DFT results

- Ta(CH3)NCl2 on N-terminated ε-TaN(10-11): rev-vdW-DF2 longest tantalum-chlorine bond length in the adsorbate 2.75 Å, d_Ta–N of the adsorbed species 1.86 Å